DFT results

rev-vdW-DF2 run on TiMnTe4 in P-3m1, -1.5% biaxial strain in the (0001) plane finished: total magnetic moment per atom = 0.42 μB per atom
PBEsol run on TlRuCrO6 in P-31c (remark: doubtful: the cell isn't fully relaxed) finished: total magnetic moment per atom = 0.11 μB per atom
MN15-L run on CsCl-type FeAl, sheared by +3% between the [001] and [110] axes finished: total magnetic moment per atom = 1.10 μB per atom
HSE06 run on cubic BaSrLaRuO6 in #216 (remark: not the ground state) finished: total magnetic moment per atom = 0.30 μB per atom
r²SCAN+rVV10 run on monoclinic ordered Ag2FeSnSe3.5S0.5 in #6, pressure: 2 GPa finished: total magnetic moment per atom = 0.00 μB per atom
LDA run on tetragonal Cs2MnF5 in #123, +0.5% equibiaxial strain in (001) (remark: not the ground state) finished: total magnetic moment per atom = 0.50 μB per atom
WC run on PuPt2 in Fd-3m finished: total magnetic moment per atom = 1.72 μB per atom
r²SCAN run on rhombohedral SrCrF6 in #166 finished: total magnetic moment per atom = 0.25 μB per atom
optB88-vdW run on trigonal MnCo3Ga2 in #164 finished: total magnetic moment per atom = 0.74 μB per atom
PBEsol run on monoclinic Fe2Pt3Pd2 in #12 finished: total magnetic moment per atom = 1.04 μB per atom
r²SCAN run on tetragonal Hf5MoCo4 in #123, sheared by +3% between the [100] and [001] axes finished: total magnetic moment per atom = 0.34 μB per atom
HSE06 run on Sr3Ru2O7 in I4/mmm, +5.4% shear strain between [110] and [001] finished: total magnetic moment per atom = 0.33 μB per atom
SCAN+rVV10 run on tetragonal YbMn2Ge2 in #139, +1.6% equibiaxial strain in (001) (remark: not the ground state; 4f moments left out) finished: total magnetic moment per atom = 1.56 μB per atom
LDA+SOC run on B2 CoFe in #221 finished: total magnetic moment per atom = 2.16 μB per atom; vs measured: saturation moment per atom = 2.35 μB (CsCl type (B2), atomically ordered)
PBEsol+SOC run on monoclinic NiV2S4 in #12, lattice parameters set to NiAl2S4 values finished: total magnetic moment per atom = 0.00 μB per atom
HSEsol run on monoclinic Pt6Mn5Cu in #12 (remark: not the ground state) finished: total magnetic moment per atom = 1.93 μB per atom
r²SCAN run on orthorhombic PtCo2PdNi4 in #47 finished: total magnetic moment per atom = 0.97 μB per atom
optB88-vdW run on rhombohedral Fe4NiGa2 in #166, +1.5% equibiaxial strain in (0001) finished: total magnetic moment per atom = 1.19 μB per atom
HSE06 run on tetragonal ScMn2Ga4 in #139 finished: total magnetic moment per atom = 1.02 μB per atom
r²SCAN run on TaMnNi5Rh in Pmmm, -1.6% uniaxial strain along [010] finished: total magnetic moment per atom = 0.67 μB per atom
PBEsol run on trigonal Pt2Co7Ni in #156, pressure: 20 GPa finished: total magnetic moment per atom = 1.26 μB per atom
HSE06 run on monoclinic PdCo2Pt5Ni2 in #10, uniaxial strain ε = -1% along [100] finished: total magnetic moment per atom = 0.92 μB per atom
rev-vdW-DF2 run on trigonal WV2S2Se4 in #156, sheared by +3% between the [11-20] and [1-100] axes finished: total magnetic moment per atom = 0.19 μB per atom
PBEsol+SOC run on trigonal MnPdPtO6 in #163, ferromagnetic (0001) planes stacked antiferromagnetically finished: total magnetic moment per atom = 0.00 μB per atom